| compound | system | theory | remark | closest approach of the molecule's N to any inhibitor Si atom [angstrom] | closest approach of the molecule's Hf to any inhibitor O atom [angstrom] | z-position of the precursor Hf relative to the top heavy atom of the undisturbed layer [angstrom] | adsorbate net charge from Bader analysis [e] |
|---|---|---|---|---|---|---|---|
| amorphous SiO2 with 4.1 OH per nm² | tetrakis(dimethylamido)hafnium adsorbed on a full inhibitor layer of butyltrihydroxysilane (bound by Si(nBu)(OH)3 + H* → SiC4H11O2* + H2O; 2.8 per nm²), 1.45 nm² cell | r²SCAN+rVV10 | one patch of a glass that a learned potential made; the slab has a lower form | 1.96 | 2.19 | -0.2 | 0.02 |